{"formula": "lithium copper oxide Li5CuO4", "sg": "C2/m, monoclinic", "case": "neutral Li vacancy defect (VLi) (site 2 of 3), periodic cell with 40 atoms", "xc": "HSE", "remark": "doubtful: the k-points may have missed a band edge, or a crossing of bands", "calculated HOMO-LUMO gap [eV]": 0.135}
{"formula": "Hg4S2SeTe", "sg": "I-42m", "case": "As substituting for Te, 1 in 4", "xc": "r²SCAN", "calculated HOMO-LUMO gap [eV]": 0.000}
{"formula": "SnSiTe3", "sg": "P-1", "case": "Sb substituting for Te (site 2 of 3), 1 in 18", "xc": "DFT-LDA", "calculated HOMO-LUMO gap [eV]": 0.000}
{"formula": "ordered WS0.5Se1.5", "sg": "P3m1, trigonal", "case": "neutral interstitial W (W_i), periodic cell with 48 atoms", "xc": "rVV10", "calculated HOMO-LUMO gap [eV]": 0.000}
{"formula": "barium osmium cobalt oxide BaOsCoO6", "sg": "P312, trigonal", "case": "neutral interstitial F (F_i), periodic cell with 27 atoms", "xc": "vdW-DF2", "calculated HOMO-LUMO gap [eV]": 0.015}
{"formula": "GeSi5", "sg": "P2, monoclinic", "case": "neutral Si vacancy defect (VSi) (site 5 of 5), periodic cell with 48 atoms", "xc": "r²SCAN", "calculated HOMO-LUMO gap [eV]": 0.000}
{"formula": "Sb2SnTe4", "sg": "R-3m, rhombohedral", "case": "Al at the Sn position (AlSn), 1 out of 4", "xc": "rVV10", "calculated HOMO-LUMO gap [eV]": 0.000}
{"formula": "Al2In5P4Sb3", "sg": "Cm, monoclinic", "case": "neutral In vacancy defect (VIn) (site 1 of 5), periodic cell with 42 atoms", "xc": "GGA-PBEsol", "calculated HOMO-LUMO gap [eV]": 0.000}
{"formula": "tetragonal scheelite BiO4V", "case": "Nb at the Bi position (Nb_Bi), 1 out of 4", "xc": "HSE", "calculated HOMO-LUMO gap [eV]": 1.383, "cell spin magnetic moment [Bohr magnetons]": 2, "largest local magnetic moment (spin contribution) [Bohr magnetons]": 0.774}
{"formula": "AsIn4P2Sb", "sg": "P-4m2, tetragonal", "xc": "PBEsol+D3(BJ)", "calculated HOMO-LUMO gap [eV]": 0.000}
{"formula": "Cs2MnBr6", "sg": "Fm-3m", "xc": "B1WC", "calculated HOMO-LUMO gap [eV]": 1.417, "largest local magnetic moment (spin contribution) [Bohr magnetons]": 3.363}
{"formula": "AsB4P2Sb", "sg": "P-4m2, tetragonal", "case": "neutral P vacancy defect (VP), periodic cell with 32 atoms", "xc": "vdW-DF2", "calculated HOMO-LUMO gap [eV]": 0.000}
{"formula": "Ge5Si2", "sg": "Imma, orthorhombic", "case": "neutral Ge vacancy defect (VGe) (site 1 of 3), periodic cell with 28 atoms", "xc": "HSE", "calculated HOMO-LUMO gap [eV]": 0.000}
{"formula": "wolframite-type InO4V", "sg": "P2/c, monoclinic", "case": "P at the In position (P_In), 1 out of 4", "xc": "sX-LDA", "calculated HOMO-LUMO gap [eV]": 2.564, "cell spin magnetic moment [Bohr magnetons]": 2, "largest local magnetic moment (spin contribution) [Bohr magnetons]": 1.937}
{"formula": "scandium gold oxide ScAuO3", "sg": "Cmmm, orthorhombic", "case": "Zn at the Au position (ZnAu) (site 2 of 2), 1 out of 6", "xc": "LC-ωPBE", "calculated HOMO-LUMO gap [eV]": 5.938, "cell spin magnetic moment [Bohr magnetons]": 1, "largest local magnetic moment (spin contribution) [Bohr magnetons]": 0.258}
{"formula": "HgZn3S3Te", "sg": "P3m1", "xc": "PBEsol+D3", "calculated HOMO-LUMO gap [eV]": 0.000}
{"formula": "chalcopyrite BCuSe2", "case": "P at the Cu position (PCu), 1 out of 8", "xc": "GGA-PBEsol", "calculated HOMO-LUMO gap [eV]": 0.666}
{"formula": "YWN3", "sg": "R3c", "case": "Se substituting for N, 1 in 24", "xc": "r²SCAN50", "calculated HOMO-LUMO gap [eV]": 3.586, "cell spin magnetic moment [Bohr magnetons]": 1, "largest local magnetic moment (spin contribution) [Bohr magnetons]": 0.377}
{"formula": "As4Ga3In4Sb3", "sg": "Cm, monoclinic", "case": "neutral In vacancy defect (VIn) (next to 3 As and 1 Sb), periodic cell with 42 atoms", "xc": "DFT-LDA", "calculated HOMO-LUMO gap [eV]": 0.000}
{"formula": "ordered In0.5Ga0.5Se", "sg": "P-6m2, hexagonal", "case": "Br at the Se position (BrSe) (site 2 of 4), 1 out of 24", "xc": "HSE06+D3(BJ)", "calculated HOMO-LUMO gap [eV]": 0.000}
{"formula": "PtSSe3Zr", "sg": "Pm, monoclinic", "case": "neutral S antisite on the Pt site (SPt), periodic cell with 24 atoms", "xc": "rVV10", "calculated HOMO-LUMO gap [eV]": 0.186}
{"formula": "Chevrel-phase Mo3Te4", "case": "Ti at the Mo position (TiMo), 1 out of 12", "xc": "HSE12s", "calculated HOMO-LUMO gap [eV]": 0.000}
{"formula": "Te4O9", "sg": "R-3", "case": "Au substituting for Te (6-fold site), 1 in 8", "xc": "r²SCAN+D3(BJ)", "calculated HOMO-LUMO gap [eV]": 0.000}
{"formula": "ordered SnSe0.25Te0.75", "sg": "P2/c, monoclinic", "xc": "HSE", "remark": "doubtful: the cell's symmetry or starting geometry may have kept it from a lower structure", "calculated HOMO-LUMO gap [eV]": 0.041}
{"formula": "orthorhombic MgN2Si", "case": "Pt at the Si position (PtSi), 1 out of 8", "xc": "DSH", "calculated HOMO-LUMO gap [eV]": 2.746, "cell spin magnetic moment [Bohr magnetons]": 2, "largest local magnetic moment (spin contribution) [Bohr magnetons]": 0.704}
{"formula": "In4Ga2As5Sb", "sg": "P2", "case": "neutral Ga vacancy, 24-atom cell", "xc": "optPBE-vdW", "calculated HOMO-LUMO gap [eV]": 0.000}
{"formula": "scandium rhodium carbide ScRh3C", "sg": "Pm-3m, cubic", "xc": "TM", "calculated HOMO-LUMO gap [eV]": 0.000}
{"formula": "Cd3Hg2Se4Te", "sg": "P1", "case": "Ag substituting for Hg (next to 2 Se and 2 Te), 1 in 6", "xc": "GGA-PBEsol", "calculated HOMO-LUMO gap [eV]": 0.000}
{"formula": "MgYHgTl intermetallic", "sg": "F-43m, cubic", "case": "neutral Y antisite on the Mg site (YMg), periodic cell with 32 atoms", "xc": "HSE", "calculated HOMO-LUMO gap [eV]": 0.000}
{"formula": "MoSTe", "sg": "Pnma, orthorhombic", "case": "N at the S position (NS), 1 out of 8", "xc": "optB88-vdW", "calculated HOMO-LUMO gap [eV]": 0.000}
{"formula": "As5In8N3", "sg": "Pmm2, orthorhombic", "case": "Se at the As position (SeAs) (site 1 of 3), 1 out of 10", "xc": "GGA-PBEsol", "calculated HOMO-LUMO gap [eV]": 0.000}
{"formula": "barium lanthanum ruthenium oxide Ba2LaRuO6", "sg": "R-3, rhombohedral", "case": "Lu at the Ba position (LuBa), 1 out of 6", "xc": "HSE", "remark": "not the ground state", "calculated HOMO-LUMO gap [eV]": 0.053, "cell spin magnetic moment [Bohr magnetons]": 8, "largest local magnetic moment (spin contribution) [Bohr magnetons]": 1.817}